HfO2(001) (monoclinic phase, bare surface), etch step PF3(g) → F (on 2 Hf) + PF2 (on 1 Hf and 1 O) (PF3 breaking its P-F bond), lateral cell area of 1.06 nm² by ωB97M-V//r2SCAN+rVV10 (remark: not checked against measurements; the surface is metastable, as it has a lower form) -> adsorption energy before reaction (negative if bound) -0.84 eV, reaction energy (from the separated reactants to the product) -3.27 eV